[r²SCAN ΔSCF on r²SCAN+rVV10 geometries] bare monoclinic HfO2(-111), F atom (bonded to Hf of the surface) of reacted TaF5 (split into F4Ta (on Hf and O) and F (on Hf)), coverage 0.76 per nm² (remark: its lab check passed, but had no case like this; other products may be lower): binding energy E_b of the fluorine 1s level with respect to the vacuum level of the surface without adsorbates (calibrated to one measured line) = 689.19 eV